{"compound": "Ga2AlAsTe3", "space_group": "Cm", "system": "(010) surface, 10.2 Å film", "method": "MS0", "electron affinity [eV]": 4.10}
{"compound": "Al2B3P4As", "space_group": "R3m", "system": "(11-20) surface plane, 3.5 Å thick film", "method": "r2SCAN+D4", "electron affinity [eV]": 4.43}